Computed values

Calculations on orthorhombic perovskite NbRbO3 with GGA-PBEsol (remark: the same calculation in r2SCAN+rVV10 missed its lab check; the perovskite cell is probably only metastable; a very soft mode makes the permittivity uncertain along one axis; the soft mode is very sensitive to the pseudopotentials; the cell is polar, so this may be a frozen ferroelectric's response; one mode may be slightly unstable) yield a static dielectric constant κ (at 0 K) of 444.0. Calculations on Sr5Zr4O13 in Cmc21 with GGA-PBEsol (remark: not checked against measurements; the cell is polar, so this may be a frozen ferroelectric's response) yield a static dielectric constant κ (at 0 K) of 30.9.